Calculated properties

With r2SCAN+rVV10, we obtain for a single Ru adatom on the Mo(110) surface whose outermost layer is one-quarter Zn (remark: the added element's arrangement is assumed) an adatom–Mo bond length (shortest) at the most stable site of 2.37 Å, a h<sub>ad</sub> at the global-minimum site (zero at the clean surface's outermost atom) of 1.53 Å, a Bader charge at the most stable site of -0.61 e and an unsigned Hirshfeld spin moment of the adatom in its ground-state adsorption site of 0.00 μB.
With B2GP-PLYP-D3(BJ)//ωB97X-D3(BJ), we obtain for gaseous Co(OAc)2 (name: bis(acetato)cobalt) (remark: not checked against measurements) a vertical ionisation energy (VIE) of 9.85 eV and a vertical first electron affinity of 0.50 eV.
Calculations on a loss peak (mostly the O-H stretch of hydrogen-bonded OH bonded to Mo and Si) in the infrared difference spectrum (after less before, reacting groups only, field normal to the surface, 20 cm-1 line width) of the step O-H* + O-MoCl4* → (O)2MoCl3* + HCl (earlier: MoCl5 binds at O-H and loses Cl as HCl) on a-SiO<sub>2</sub> terminated by OH at an areal density of 4.1 nm⁻² (1.5 nm² surface cell) with r2SCAN+rVV10 (remark: such values missed their lab check in r2SCAN+rVV10; one small patch, and a learned potential made the glass; the product may have lower forms) yield a ν̃_harm of 3277 cm^-1.
With TASK on r2SCAN geometries, we obtain for SnO<sub>2</sub> (P42/mnm) doped on the O site at an atomic ratio H/(H+O) of 3.12% (1.7×10²¹ cm⁻³) (periodic charge-neutral doping, pristine r2SCAN lattice constants, SOC not included) (remark: the same calculation in HSE06 missed its lab check; the mass is rough, as the band is strongly mixed) an optical effective mass of the conduction electrons of 0.653 m0 and an unscreened plasma frequency of 1.91 eV.